Computed values

derived from HSE06, and from the study of a defect (r²SCAN, against HSE06's band edges) run on Y2Al25N27 (space group F222), Be on Al's site finished: ΔE between dopant acceptor level EA and nearest band edge = 1.82 eV
derived from HSE06, and from the study of a defect (r²SCAN+rVV10, against HSE06's band edges, with one trapped carrier's self-interaction removed) run on B5O6Cl3 (space group R-3c), Be_B finished: ΔE between dopant acceptor level EA and nearest band edge = 2.72 eV
derived from HSE06, and from the study of a defect (r²SCAN+rVV10, against HSE06's band edges, with one trapped carrier's self-interaction removed) run on Zn2AsCl (space group I-42d), Li_Zn finished: ΔE between dopant acceptor level EA and nearest band edge = 1.10 eV
derived from HSE06, and from the study of a defect (r²SCAN, against HSE06's band edges, with one trapped carrier's self-interaction removed) run on ZnAlON (space group P42/m), Be_Al finished: ΔE between dopant acceptor level EA and nearest band edge = 1.48 eV
derived from HSE06, and from the study of a defect (r²SCAN, against HSE06's band edges) run on Ba4Sr4Ca4H5F19 (space group P3m1), Na_Ca finished: ΔE between dopant acceptor level EA and nearest band edge = 2.26 eV
derived from HSE06, and from the study of a defect (r²SCAN, against HSE06's band edges) run on Dy9Y6H4O15F11 (space group Cm), Ca on Dy's site (remark: 4f levels left out) finished: ΔE between dopant acceptor level EA and nearest band edge = 2.35 eV
derived from HSE06, and from the study of a defect (r²SCAN, against HSE06's band edges, with one trapped carrier's self-interaction removed) run on CsAlAs2Se5 (space group P1), Ge on As's site finished: ΔE between dopant acceptor level EA and nearest band edge = 1.06 eV
derived from HSE06, and from the study of a defect (r²SCAN+rVV10, against HSE06's band edges) run on K5AgO2S (space group P4/mmm), N_O finished: ΔE between dopant acceptor level EA and nearest band edge = 0.63 eV